(010)-oriented Ce4NS3Cl3 surface (Cmc21, no. 36), top layer S, then 2 Cl
functional: DFT (r2SCAN)
site-projected magnetic moment of the outermost Ce atoms: 0.94 μ_B

BiMnCl6 (C2)
functional: r2SCAN+U+rVV10
energy cost of exfoliation per unit area (ΔE_exf): 11.5 meV/Å^2
E_exfol/atom: 54 meV per atom
monolayer ionization potential: 7.60 eV

α-Al2O3 (R-3c), Mg on Al's site
functional: hybrid DFT (HSE06)
remark: further charges may be stable
ZPL energy for electron capture by the 0 charge state: 7.38 eV
lattice relaxation energy for electron capture by the 0 charge state: 1.39 eV
average phonon energy for electron capture in charge state 0: 76 meV
S (Huang–Rhys, lower bound) for e⁻ capture at q = 0: 18.4
classical NMP barrier (e⁻ capture, initial charge state 0): 6.43 eV
PL peak position for radiative electron capture by the 0 charge state: 5.98 eV

(130)-oriented BaYCuTe3 surface (Cmcm, no. 63), top layer Cu, then Ba, from the bulk band edges
functional: r2SCAN+rVV10
VBM depth below vacuum: 4.03 eV